DFT-LDA predicts that a SrTiO<sub>3</sub>–CaTiO<sub>3</sub> perovskite superlattice with (111) orientation (2:2 cation layers per repeat, no external stress) (remark: not checked against measurements) has a total energy relative to the perovskite end members (0.5 SrTiO<sub>3</sub> + 0.5 CaTiO<sub>3</sub>) of 66.4 meV per formula unit.

HSE06 on r²SCAN+rVV10 geometries gives Ca-doped SrTiO<sub>3</sub> perovskite (4 Ca replacing Sr per 8 f.u.) (one quasi-random structure, cell and atomic positions fully optimized) (remark: not checked against measurements; the perovskite cell's tilts and polarity may come from its cation order) a total energy relative to the perovskite end members (0.5 SrTiO<sub>3</sub> + 0.5 CaTiO<sub>3</sub>) of 48.6 meV per formula unit.